| compound | theory | remark | formation energy E_f with respect to gaseous CH4, H2O and H2 [eV] |
|---|---|---|---|
| CCHCH(O)CCC adsorbed on the Ru(10-11) surface | RPBE//rev-vdW-DF2 | the same calculation in rev-vdW-DF2 missed its lab check | 8.97 |